- AlYAu2 (space group Fm-3m, no. 225): WC formation energy -0.74 eV per atom
- Mg4Ni3In (space group P4/mmm, no. 123): DFT-r2SCAN formation energy -0.09 eV per atom
- Co2PdSe4 (space group P-1, no. 2), P-1-type ordering: SOGGA (remark: doubtful: it includes the strain energy of another functional's geometry) formation energy -0.31 eV per atom
- Sc3RuIr2Ga3 (space group P-62m, no. 189): MS-B86bl (remark: doubtful: it includes the strain energy of another functional's geometry) formation energy -0.77 eV per atom
- Cu2CrGeSe4 (space group I-42m, no. 121): DFT-r2SCAN formation energy -0.35 eV per atom
- CuSnZn2O4 (space group P2/m, no. 10): DFT-r2SCAN formation energy -1.25 eV per atom
- CoPd4Sn5 (space group P4/mmm): MS-B86bl (remark: doubtful: it includes the strain energy of another functional's geometry) formation energy -0.28 eV per atom
- Hf8Cr (space group I4/mmm, no. 139): DFT-HSE06 formation energy 0.35 eV per atom